DFT results

| crystal | space group | case | theory | remark | surface energy [J/m²] |
|---|---|---|---|---|---|
| AuCuGa2O4 | P-6m2 | (11-20) surface, 4.5 Å film | DFT (PBEsol) | - | 1.1 |
| Pd4RhY5(101) surface | P4/mmm, #123 | d_slab = 10.1 Å | vdW-DF3-opt2 | doubtful: it includes the strain energy of another functional's geometry | 1.6 |
| LuNaSe2(11-20) surface | R-3m, #166 | d_slab = 4.0 Å | DFT (LDA) | doubtful: it includes the strain energy of another functional's geometry | 0.7 |
| PtNiGa | C2/m | (100) surface, 12.0 Å film | hybrid DFT (HSE06) | doubtful: it includes the strain energy of another functional's geometry | 1.8 |
| ZnCuOS(11-20) surface | P3m1, #156 | d_slab = 10.0 Å | vdW-DF2 | doubtful: it includes the strain energy of another functional's geometry | 0.4 |
| RhTaSi(100) surface | Pnma, #62 | d_slab = 9.5 Å | BEEF-vdW | doubtful: it includes the strain energy of another functional's geometry | 3.1 |
| Zn3Au2Rh(110) surface | P4/mmm, #123 | d_slab = 6.4 Å | GAM | doubtful: it includes the strain energy of another functional's geometry | 1.0 |
| MnGe2(100) surface | I4/mcm, #140 | d_slab = 11.7 Å | MACE-MPA-0 (machine-learned potential) | - | 1.1 |